Simulation summary

With r2SCAN+rVV10, we obtain for a surface Hf atom (bonded to 6 O, and to O of the adsorbate; 1.6 Å below the adsorbate-free surface's top heavy atom) beside the adsorbed product of the step O-SiMe2(NMe2)* + H2O → O-SiMe2(OH)* + HNMe2 (earlier: SiMe2(NMe2)2 binds at O-H and loses NMe2 as HNMe2) on HfO2(-111) (monoclinic, hydroxylated, 2.3 terminal OH nm⁻² + 2.3 bridging OH nm⁻²) (coverage 0.76 per nm²) (remark: the product may have lower forms) a shortest bond length Hf-O of 2.05 Å, a longest bond length Hf-O of 2.28 Å and a bond length Hf-O (to the adsorbate) of 2.26 Å.